Q: What does r²SCAN+U give for Tl2Ba4Cu2HgO10 in I4/mmm?
A: The 3d orbital population per Cu atom (occupied states) is 9.2, the centroid of the occupied Cu 3d PDOS (E_VBM = 0) is -3.91 eV, the 5d orbital population per Hg atom (occupied states) is 9.6, the centroid of the occupied Hg 5d PDOS (E_VBM = 0) is -7.69 eV, the 2p orbital population per O atom (occupied states) is 5.1 and the centroid of the occupied O 2p PDOS (E_VBM = 0) is -2.90 eV.

Q: What does r²SCAN give for BiO4P in P21/m, no. 11?
A: The 6s orbital population per Bi atom (occupied states) is 1.9, the centroid of the occupied Bi 6s PDOS (E_VBM = 0) is -7.78 eV, the 6p orbital population per Bi atom (occupied states) is 1.2, the centroid of the occupied Bi 6p PDOS (E_VBM = 0) is -4.30 eV, the 3p orbital population per P atom (occupied states) is 1.0 and the centroid of the occupied P 3p PDOS (E_VBM = 0) is -5.04 eV.

Q: What does r²SCAN give for BiRuSc2 in P4/mmm, no. 123?
A: The 6p orbital population per Bi atom (occupied states) is 3.6 and the occupied Bi 6p band centre relative to E_F is -3.44 eV.

Q: What does r²SCAN give for CoSbTe in Pmn21, no. 31?
A: The 5s orbital population per Te atom (occupied states) is 1.8, the occupied Te 5s band centre relative to E_F is -12.24 eV, the 5p orbital population per Te atom (occupied states) is 4.2 and the occupied Te 5p band centre relative to E_F is -4.08 eV.

Task: estimate the r²SCAN result for Zr2CrPt9 in P4/mmm.
Answer: 4d orbital population per Zr atom (occupied states) 2.9, occupied Zr 4d band centre relative to E_F -3.80 eV, 3d orbital population per Cr atom (occupied states) 4.8, occupied Cr 3d band centre relative to E_F -1.72 eV, 5d orbital population per Pt atom (occupied states) 8.9 and occupied Pt 5d band centre relative to E_F -3.59 eV

Q: What does r²SCAN+rVV10 give for InAsS3 in Cmc21?
A: The 3p orbital population per S atom (occupied states) is 4.5 and the centroid of the occupied S 3p PDOS (E_VBM = 0) is -2.92 eV.

Task: estimate the r²SCAN result for Mg3In6Ga2 in I4/mmm.
Answer: 4p orbital population per Ga atom (occupied states) 2.5 and occupied Ga 4p band centre relative to E_F -3.15 eV

Task: estimate the r²SCAN result for CoGaMnSe4 in P4122, no. 91.
Answer: 4p orbital population per Ga atom (occupied states) 1.7, 4p orbital population per Se atom (occupied states) 4.6 and occupied Se 4p band centre relative to E_F -3.58 eV

Task: estimate the r²SCAN result for AsPd2Se3 in C2/m, no. 12.
Answer: 4p orbital population per Se atom (occupied states) 4.2 and occupied Se 4p band centre relative to E_F -3.63 eV

Q: What does r²SCAN+U give for Sc4Np4O11 in Pm?
A: The 3d orbital population per Sc atom (occupied states) is 1.2, the centroid of the occupied Sc 3d PDOS (E_VBM = 0) is -5.58 eV, the 6d orbital population per Np atom (occupied states) is 1.3, the centroid of the occupied Np 6d PDOS (E_VBM = 0) is -5.36 eV, the 5f orbital population per Np atom (occupied states) is 4.2 and the centroid of the occupied Np 5f PDOS (E_VBM = 0) is -1.40 eV.

Task: estimate the r²SCAN result for AlCrSi in Fdd2, no. 43.
Answer: 3d orbital population per Cr atom (occupied states) 5.5, occupied Cr 3d band centre relative to E_F -1.75 eV, 3p orbital population per Al atom (occupied states) 2.1, occupied Al 3p band centre relative to E_F -4.65 eV, 3p orbital population per Si atom (occupied states) 2.8 and occupied Si 3p band centre relative to E_F -4.21 eV

Task: estimate the r²SCAN result for B3H12RbSr in Pna21, no. 33.
Answer: 4p orbital population per Rb atom (occupied states) 6.0, centroid of the occupied Rb 4p PDOS (E_VBM = 0) -8.49 eV, 2p orbital population per B atom (occupied states) 2.9, centroid of the occupied B 2p PDOS (E_VBM = 0) -0.90 eV, 1s orbital population per H atom (occupied states) 1.0 and centroid of the occupied H 1s PDOS (E_VBM = 0) -2.08 eV